First-principles data

r²SCAN-D4//ωB97X-D3(BJ) gives the gas-phase ion-pair formation e⁻ + InH2(NMe2) → InH(NMe2)⁺ + H⁻ + e⁻ (remark: not checked against measurements) a thermochemical threshold energy at 0 K of 8.82 eV.
r²SCAN-D4//ωB97X-D3(BJ) gives the gas-phase dissociative electron attachment e⁻ + SnMe3(NC4H8) → SnMe3 + NC4H8⁻ (ligand: pyrrolidino) (remark: not checked against measurements) a thermochemical threshold energy at 0 K of 1.94 eV.
ωB97M-V//ωB97X-D3(BJ) gives the gas-phase dissociative ionization e⁻ + GaMe2(vinyl) → GaMe(vinyl)⁺ + CH3 + 2 e⁻ (remark: not checked against measurements) a thermochemical threshold energy at 0 K of 9.21 eV.
r²SCAN-D4//ωB97X-D3(BJ) predicts that the gas-phase dissociative ionization e⁻ + Ru(EtCp)Et(CO)2 → RuEt(CO)2 + EtCp⁺ + 2 e⁻ (remark: not checked against measurements; a ground state's spin is unsure) has a thermochemical threshold energy at 0 K of 11.35 eV.
ωB97M-V//ωB97X-D3(BJ) gives the TiF$_2$⁻ + NH$_3$⁺ ion-pair channel of gas-phase TiF$_2$(NH$_3$) under electron impact (remark: not checked against measurements) a thermochemical threshold energy at 0 K of 10.25 eV.
r²SCAN-D4//ωB97X-D3(BJ) predicts that the gas-phase dissociative ionization e⁻ + Cu(acac)(N2) → Cu(acac)⁺ + N2 + 2 e⁻ (acac: acetylacetonato) (remark: not checked against measurements; the double hybrid and the other functionals disagree) has a thermochemical threshold energy at 0 K of 8.42 eV.
B2GP-PLYP-D3(BJ)//ωB97X-D3(BJ) predicts that the gas-phase dissociative ionization e⁻ + Nb(vinyl)F4 → Nb(vinyl)F3 + F⁺ + 2 e⁻ (remark: not checked against measurements) has a thermochemical threshold energy at 0 K of 22.73 eV.
ωB97M-V//ωB97X-D3(BJ) gives the gas-phase electron-impact dissociative ionization e + InH$_3$(NH$_3$) → InH$_2$(NH$_3$)⁺ + H + 2e (remark: not checked against measurements) a thermochemical threshold energy at 0 K of 8.78 eV.
PBE0-D3(BJ)//ωB97X-D3(BJ) gives electron-attachment-induced PF$_3$ loss from gas-phase Mo(PF$_3$)$_4$ giving Mo(PF$_3$)$_3$⁻ (remark: not checked against measurements) a thermochemical threshold energy at 0 K of -0.15 eV.
PBE0-D3(BJ)//ωB97X-D3(BJ) predicts that dissociative electron capture by V(OH)$_2$ in the gas phase giving V(OH) + OH⁻ (remark: not checked against measurements) has a thermochemical threshold energy at 0 K of 3.43 eV.
ωB97M-V//ωB97X-D3(BJ) predicts that the dissociative attachment of a free electron to SiF$_2$ClBr (gas phase, products SiFClBr⁻ and F) (remark: not checked against measurements) has a thermochemical threshold energy at 0 K of 3.70 eV.
B2GP-PLYP-D3(BJ)//ωB97X-D3(BJ) predicts that the gas-phase dissociative electron attachment e⁻ + SiCl(OEt) → Si(OEt)⁻ + Cl (remark: not checked against measurements) has a thermochemical threshold energy at 0 K of 4.23 eV.
r²SCAN-D4//ωB97X-D3(BJ) gives the gas-phase dissociative electron attachment e⁻ + EtCOMe → CH3C(O)CH2⁻ + CH3 (parent molecule: 2-butanone) (remark: not checked against measurements) a thermochemical threshold energy at 0 K of 1.62 eV.
ωB97M-V//ωB97X-D3(BJ) predicts that Cl⁺ fragment ion production via e⁻ + TiCl$_2$I → TiClI + Cl⁺ + 2e⁻ in the gas phase (remark: not checked against measurements) has a thermochemical threshold energy at 0 K of 17.28 eV.
B2GP-PLYP-D3(BJ)//ωB97X-D3(BJ) predicts that the gas-phase ion-pair formation e⁻ + SiMe3(OAc) → SiMe3⁺ + OAc⁻ + e⁻ (remark: not checked against measurements) has a thermochemical threshold energy at 0 K of 8.24 eV.
B2GP-PLYP-D3(BJ)//ωB97X-D3(BJ) predicts that the gas-phase dissociative electron attachment e⁻ + HfCpMe → HfMe⁻ + Cp (remark: not checked against measurements) has a thermochemical threshold energy at 0 K of 4.44 eV.
r²SCAN-D4//ωB97X-D3(BJ) predicts that the gas-phase dissociative ionization e⁻ + Ti(NMe2)(OH) → Ti(NMe2)⁺ + OH + 2 e⁻ (remark: not checked against measurements) has a thermochemical threshold energy at 0 K of 11.06 eV.
r²SCAN-D4//ωB97X-D3(BJ) predicts that the gas-phase dissociative ionization e⁻ + Si2H5(NiPr2) → SiH3SiH2N(CH(CH3)2)CHCH3 + CH3⁺ + 2 e⁻ (parent molecule: (diisopropylamino)disilane) (remark: not checked against measurements) has a thermochemical threshold energy at 0 K of 13.16 eV.
B2GP-PLYP-D3(BJ)//ωB97X-D3(BJ) gives the reaction RuO$_2$Br$_2$(g) + e⁻ → RuO$_2$Br⁺(g) + Br⁻(g) + e⁻ (remark: not checked against measurements; a ground state's spin is unsure) a thermochemical threshold energy at 0 K of 9.02 eV.
ωB97M-V//ωB97X-D3(BJ) predicts that the gas-phase dissociative electron attachment e⁻ + GaHCl2 → GaCl2 + H⁻ (remark: not checked against measurements) has a thermochemical threshold energy at 0 K of 2.51 eV.
B2GP-PLYP-D3(BJ)//ωB97X-D3(BJ) gives the gas-phase dissociative ionization e⁻ + GeMe3(OMe) → GeMe3 + OCH3⁺ (rearranged) + 2 e⁻ (remark: not checked against measurements) a thermochemical threshold energy at 0 K of 11.23 eV.
r²SCAN-D4//ωB97X-D3(BJ) predicts that the dissociative attachment process e + TiF$_4$(PH$_3$) → F⁻ + TiF$_3$(PH$_3$) in the gas phase (remark: not checked against measurements) has a thermochemical threshold energy at 0 K of 2.54 eV.
ωB97M-V//ωB97X-D3(BJ) gives the gas-phase dissociative electron attachment e⁻ + CuCl(NMe3) → CuCl⁻ + NMe3 (remark: not checked against measurements) a thermochemical threshold energy at 0 K of 0.54 eV.
PBE0-D3(BJ)//ωB97X-D3(BJ) gives the CHF$_2$CF$_2$⁻ + CH$_2$F⁺ ion-pair channel of gas-phase CHF$_2$CF$_2$CH$_2$F under electron impact (parent molecule: 1,1,2,2,3-pentafluoropropane) (remark: not checked against measurements) a thermochemical threshold energy at 0 K of 11.62 eV.